First-principles data

monoclinic Y₇Th₂C₃N₃F₆ in Cm, no. 8
functional: DFT (r2SCAN)
cell volume per atom: 15.2 Å^3/atom

cubic Ni₃PtO₈ in P4₃32, no. 212
functional: r²SCAN+U
cell volume per atom: 10.9 Å^3/atom

rhombohedral LiHf₃N₄ in R3̄m, no. 166
functional: DFT (r2SCAN)
cell volume per atom: 11.5 Å^3/atom

trigonal Zr₂NF₂ in P3̄m1, no. 164
functional: DFT (r2SCAN)
cell volume per atom: 13.1 Å^3/atom